Simulation summary

* SrMoN<sub>3</sub> (P1, no. 1): r2SCAN energy above the convex hull 54 meV per atom, cohesion energy 5.11 eV per atom, theoretical density 5.24 g/cm³
* RuP<sub>4</sub> (C2/c, no. 15): r2SCAN effective mass of holes in the c direction 0.28 mₑ, m<sub>h</sub>* along b 0.88 mₑ, hole eff. mass (a direction) 1.0 mₑ
* MnGa<sub>2</sub>AsO<sub>8</sub> (Cmmm, no. 65): r2SCAN+U volume per atom 9.7 Å^3/atom
* Zr<sub>4</sub>Ni<sub>2</sub>N (Fd-3m, no. 227): r2SCAN magnitude of the N quadrupole coupling constant 0.224 MHz, frequency of the uppermost N NQR line 0.168 MHz
* Sr<sub>4</sub>BiPt<sub>4</sub>O<sub>11</sub> (P-1, no. 2): r2SCAN shifted to the HSE06 gap refractive index (589 nm, nearly ⊥ ab plane) 2.21, refractive index at 589 nm in a direction 8° from the b axis 2.65, n(589 nm) nearly ⊥ bc 2.79
* NbNiCuAl (F-43m, no. 216): r2SCAN ε″ (interband, 0.5 eV) 6.2, ε″ (interband, 0.75 eV) 17, ε″ (interband, 1 eV) 32, ε″ (interband, 1.25 eV) 29, ε″ (interband, 1.5 eV) 19, ε″ (interband, 2 eV) 20
* RhPtSb (F-43m, no. 216): r2SCAN λ<sub>dip</sub> (reflectance) 460 nm, reflectance at the local minimum of the reflection spectrum 37 %
* FrKSe<sub>5</sub> (Cm, no. 8): r2SCAN+rVV10 volume per atom 32.2 Å^3/atom